Calculated properties

Q: What does r2SCAN give for SnCuCoHf (#216)?
A: The cell volume per atom is 15.4 Å3/atom.

Q: What does HSE06 give for La3SbSe2 (Immm)?
A: The theoretical band-gap energy is 0.00 eV.

Q: What does r2SCAN give for Y2CuAu4Ga3 (P-4m2)?
A: The cell volume per atom is 19.3 Å3/atom.

Task: estimate the r2SCAN result for Pd5SrAs2 (#71).
Answer: average Bader volume of Sr 18.2 Å^3, average Bader volume of Pd 18.5 Å^3 and average Bader volume of As 17.1 Å^3

Task: estimate the r2SCAN+rVV10 result for BaRb2GeBr6 (#14).
Answer: number of electrons in occupied 4p states per Ge atom 1.6, number of electrons in occupied 4p states per Br atom 5.6 and Br 4p-band center vs. VBM (occupied states) -1.70 eV

Task: estimate the r2SCAN result for Fe2Rh5Ir2 (P-1).
Answer: average Bader volume of Fe 9.8 Å^3, average Bader volume of Rh 14.1 Å^3 and average Bader volume of Ir 16.0 Å^3

Q: What does r2SCAN give for body-centered tetragonal Sn (#139)?
A: The ε″ (interband, 3 eV) is 7.4 and the ε″ (interband, 5 eV) is 2.4.

Q: What does r2SCAN give for Al2Ga3Mg (#65)?
A: The real dielectric function ε1(633 nm) is -51 and the imaginary part of the dielectric function at 633 nm is 33.

Task: estimate the r2SCAN+rVV10 result for HgAg2SiTe4 (#121).
Answer: E_f -0.10 eV per atom

Task: estimate the r2SCAN result for GaZrAu2 (#139).
Answer: R at λ = 450 nm 55 %, R at λ = 550 nm 59 %, R at λ = 633 nm 60 % and R at λ = 650 nm 60 %

Q: What does r2SCAN give for SrZnP2 (Pnma)?
A: The average QTAIM charge of Sr is 1.43 e, the average QTAIM charge of Zn is 0.58 e and the average QTAIM charge of P is -1.01 e.

Task: estimate the r2SCAN result for InAu2 (#36).
Answer: L* value 91, a* value 0.00, CIELAB b* 2 and metric chroma C*ab 2

Task: estimate the r2SCAN result for La6Au5In (Immm).
Answer: L* value 82, a* value -5, CIELAB b* 8 and metric chroma C*ab 10

Task: estimate the r2SCAN result for SnInNb6 (#38).
Answer: real dielectric function ε1(633 nm) 0.19 and imaginary part of the dielectric function at 633 nm 24

Task: estimate the r2SCAN result for PdNbSi (#62).
Answer: Nb-site Vzz -2.64 ×10²¹ V/m², asymmetry parameter of the electric field gradient at Nb 0.52, magnitude of the Nb quadrupole coupling constant 20.4 MHz, highest pure quadrupole resonance frequency of niobium 3.32 MHz, Si-site Vzz 1.21 ×10²¹ V/m² and asymmetry parameter of the electric field gradient at Si 0.06

Q: What does r2SCAN give for Be2TlKF8 (#12)?
A: The hole effective mass at 15° from [10−1] is 7.0 m_0 and the hole eff. mass (b direction) is 7.7 m_0.